Calculated properties

We ran harmonic transition-state theory on optB88-vdW//rev-vdW-DF2 on chd* → cyclo[CH₂CHCHCHCHCH]* + H* on Ru(0001) at a CH₃ precoverage of 5.9 nm⁻² (1.02 nm² cell, chd: 1,3-cyclohexadiene) (remark: the same calculation in rev-vdW-DF2 missed its lab check on clean surfaces' barriers; any barrier to entering the layer is left out; may be too fast, as any rise to the separated fragments isn't counted) and found that its log10 of the reactive uptake coefficient at 300 °C, excluding site blocking by the layer is 0.0.

When an H atom (of a hydroxyl; nearest O at 0.986 and 1.68 Å; its O has Zn at 1.93 Å (which has 4 O), In at 2.27 Å (7 O), Zn at 2.36 Å (5 O)) at interstitial H (charge -1; as a hydroxyl; nearest metals Zn at 2.2 Å, Zn at 2.4 Å, Zn at 2.5 Å, In at 2.7 Å and In at 2.7 Å) in amorphous indium zinc oxide with an atomic In:Zn ratio of 1:2 is calculated with HSE06 on r2SCAN geometries (remark: such values missed their lab check, which had only other elements; a learned potential made the glass; metals trap two of the electrons, and in HSE06 such forms are almost never as stable as charge +1; includes a lasting rearrangement of the glass), the ²H C_Q is 0.221 MHz and the asymmetry parameter of the nuclear quadrupole interaction is 0.03.

When interstitial Pt in BN [F-43m] is calculated with G0W0@r2SCAN + r2SCAN relaxation energies (remark: a lower state may be missing; the guest may have taken a host atom's site; not converged with the cell's size; spin-orbit coupling matters here, and is left out; less sure for a partly filled d or f shell; the host's gap may be too narrow; not checked against measurements), the trap level Et − Ev (0/+1) is 3.16 eV and the trap level Et − Ev (-1/0) is 4.27 eV.

We ran ωB97X-D3(BJ) on the protonolysis reaction PtF₆(g) + PH₃(g) → Pt(PH₂)F₅(g) + HF(g) and found that its r(H–F) for the bond formed in the second product is 0.93 Å and its second-product Mayer bond order for the newly created H–F bond is 0.97.

When an O atom (bonded to 1 In and 2 Ga; 2.52 Å from the defect) at interstitial H (charge -1; as H on metal; nearest metals In at 1.7 Å, Ga at 2.3 Å, Ga at 2.7 Å, Ga at 2.9 Å and Ga at 3.0 Å) in amorphous indium gallium oxide with an atomic In:Ga ratio of 1:5 is calculated with HSE06 on r2SCAN geometries (remark: such values missed their lab check; a learned potential made the glass; usually not the lowest form at this charge; includes a lasting rearrangement of the glass; the sign means little, as η is near 1), the ¹⁷O QCC (C_Q) is -5.14 MHz.

When a surface W atom (bonded to 10 W, and to Si of the adsorbate; level with the adsorbate-free surface's top heavy atom) beside reacted SiH2 (split into Si (on W) and 2 × H (on W)) on bare W(110) surface (areal coverage of 0.88 per square nanometer) is calculated with PBEsol ΔSCF on r2SCAN+rVV10 geometries (remark: its lab check passed, but had no case like this; other products may be lower), the EB(W 4f7/2) (EF = 0, calibrated to one experimental line) is 31.06 eV and the W 4f7/2 CLS relative to the substrate component is -0.34 eV.

We ran hybrid DFT (HSE06) on interstitial Be in cubic BAs [F-43m] (in the lowest form on its migration path) (remark: not checked against measurements) and found that its triply degenerate eigenvalue of the elastic dipole tensor (q = +2, EF = Ev, > 0 for dilatation of the crystal) is 6.2 eV.

When bond scission in Ni(CO)₄* to give Ni(CO)₃* and CO* on Si-terminated NiSi₂(111) with a pre-existing Ni adlayer of 15.6 atoms per nm² (slab cell with a surface area of 1.15 nm²) is calculated with harmonic transition-state theory on optB88-vdW//rev-vdW-DF2 (remark: the same calculation in rev-vdW-DF2 missed its lab check on clean surfaces' barriers; an adsorbed state may be short-lived; it may split as it lands; the saddle is mainly another motion than the bond's breaking), the log10 of the forward rate constant in s⁻¹ at 200 °C is 11.4, the log10 of the forward rate constant in s⁻¹ at 300 °C is 11.6 and the log10 of the forward rate constant in s⁻¹ at 400 °C is 11.7.

We ran rev-vdW-DF2//r2SCAN+rVV10 on a neutral As atom on N's site in bare (11-20) face of AlN (A_cell = 1.07 nm²) (remark: r2SCAN+rVV10 missed its lab check) and found that its ΔE_seg from layer 5 to the surface layer (negative = favourable) is -4.33 eV, its segregation energy from the fifth atomic layer to the second atomic layer (negative if favourable) is -0.71 eV, its segregation energy from the fifth to the third atomic layer, negative if favorable is -0.40 eV and its segregation energy from the fifth atomic layer to the fourth atomic layer (negative if favourable) is -0.06 eV.

When CH₃CHCH₂ adsorbate on Ni₂Al₃(10-11), Al-terminated is calculated with r2SCAN+rVV10//rev-vdW-DF2 (remark: the same calculation in rev-vdW-DF2 missed its lab check), the energy of adsorption (negative = exothermic) is -1.66 eV and the formation energy relative to CH₄(g) and H₂(g) is 1.51 eV.

We ran CCSD(T)//ωB97X-D3(BJ) on the gas-phase ion-pair formation e⁻ + InMe(NHtBu) → InMe⁻ + NHtBu⁺ (rearranged) + e⁻ (remark: not checked against measurements) and found that its thermochemical threshold at 0 K is 6.28 eV.

When the reaction Si-O + CH3OH → Si-OCH3 + H-O of one molecule with one Si-O bond in Zn₂SiO₄ with an amorphous structure (reactant state with adjacent molecule, typical Si–O bond 1.65 Å, attacked Si with 4 O, leaving O bonded to 1 Si and 2 Zn, angles to the bond 90° and 161°) is calculated with r2SCAN+rVV10 (remark: a learned potential made the glass; other bonds change too), the interatomic distance from the attacked Si center to the leaving-group O is 1.63 Å, the distance of the molecule's oxygen atom from the attacked silicon atom is 2.68 Å, the distance between the attacking molecule's oxygen and the transferring hydrogen is 1.00 Å and the internuclear distance r from the migrating H to the leaving-group O is 3.53 Å.